DFT results

Compound  Symmetry  System  Method  Result
InGa4AsSb4  Cm  (010) surface, 8.6 Å film  GGA-PBEsol  conduction band minimum below the vacuum level 4.0 eV
orthorhombic Cs2SnBrI3  Immm, No. 71  neutral iodine antisite on the bromine site (I_Br), supercell of 35 atoms  r2SCAN meta-GGA  average nearest-neighbor outward relaxation at the defect site 0.142 angstrom; largest displacement of a host atom 0.142 angstrom
Y2ZnGe  C2/m  -  HSE06 hybrid DFT  cell volume per atom 22 Å3/atom
Ti4Pt4GeSi3  I-42m  neutral Pt-on-Ti antisite (site 2 of 2), 24-atom cell  r2SCAN meta-GGA  average nearest-neighbor outward relaxation at the defect site 0.039 angstrom; largest displacement of a host atom 0.107 angstrom